{"formula": "Mn2Pd8S", "sg": "Immm", "xc": "DFT (r2SCAN)", "density of states at the Fermi level [per eV per atom]": 0.36}
{"formula": "Sr2PtZn2", "sg": "C2/m", "xc": "DFT (r2SCAN)", "width of the photon-energy range with hyperbolic dispersion [eV]": 0.00, "absorptive part ε_2 of the interband dielectric function averaged from 800 to 2500 nm": 34}